DFT results

β-Si3N4(10-10) slab whose bare face has undergone 2.3 (2 N → 3 O) substitutions per nm², 1.32 nm² surface cell / HSE06//r2SCAN+rVV10 (remark: a rebuilt layer, which a real surface needn't reach) / E_vac(modified) − E_vac(unmodified), each relative to the potential deep in the slab -0.27 eV